Calculations on Ni<sub>4</sub>PtIrCo<sub>2</sub>Si<sub>8</sub> (space group Pm) with GFN1-xTB (tight binding) (remark: doubtful: it relaxed to a cell whose proportions differ from the given one's by over 8%) yield a shear modulus (Hill average) of 50.06 GPa, a Young's modulus (Hill average) of 132.6 GPa, a highest zone-centre vibration of the computed cell of 361.0 cm⁻¹, an energy of mixing from CoPtNi2Si4 and CoIrNi2Si4 in the P21/m structure of -2.892 meV/atom, a Poisson's ratio (Hill average) of 0.325 and a longitudinal speed of sound in a polycrystal of 5.171 km/s.

With PBE+D3(BJ), we obtain for a two-dimensional crystal of 1T-SnS<sub>2</sub> (layer count 1) a hole mass (harmonic mean over directions) of 0.460 m_e.

Calculations on the Cu (110) surface (7.5 Å thick layer) with r2SCAN+rVV10 (remark: doubtful) yield a density of states within about 0.2 eV of the Fermi level of 0.315 states/eV per atom.

With r2SCAN+rVV10, we obtain for Pb<sub>3</sub>Sr (space group Pm-3m) (remark: doubtful) a density of states within about 0.4 eV of the Fermi level of 0.428 states/eV per atom.

Calculations on a neutral arsenic vacancy (site 3 of 3) in Al<sub>3</sub>Ga<sub>2</sub>As<sub>3</sub>Sb<sub>2</sub> (space group Cm) (cell size N<sub>atoms</sub> = 30) with GGA-PBEsol yield a mean outward shift of the defect site's first shell of neighbours of -0.403 Å and a largest shift of a host atom of 1.056 Å.

With GGA-PBEsol, we obtain for a neutral aluminum-on-cobalt antisite defect in Al<sub>2</sub>CoRu (space group P4/mmm) (32-atom supercell, referenced to the pure elements) a defect formation energy of 1.0 eV.

With GGA-PBEsol, we obtain for Si<sub>2</sub>CGe (space group Pmn2<sub>1</sub>) a density of states within about 0.2 eV of the Fermi level of 0.111 states/eV per atom.

With GGA-PBEsol, we obtain for SnGeSi<sub>4</sub>O<sub>12</sub> (space group C222) (remark: doubtful) a hole mass (harmonic mean over directions) of 2.342 m_e.

Calculations on the PtTiSi<sub>2</sub> (010) surface (space group Pmn2<sub>1</sub>) (10.9 Å thick layer) with GGA-PBEsol yield a surface energy of 1.8 J/m².

With PBE+U, we obtain for CrNaF<sub>4</sub> (space group P2/m) a net moment of 0.5 μB per atom.

Calculations on the (100) surface of Ti4CN (space group I-4m2) (6.2 Å film) with GGA-PBEsol yield a density of states within about 0.2 eV of the Fermi level of 0.727 states/eV per atom.

Calculations on the Hf<sub>5</sub>C<sub>2</sub>N<sub>3</sub> (100) surface (space group R-3m) (11.1 Å thick layer) with GGA-PBEsol yield a density of states within about 0.2 eV of the Fermi level of 0.320 states/eV per atom.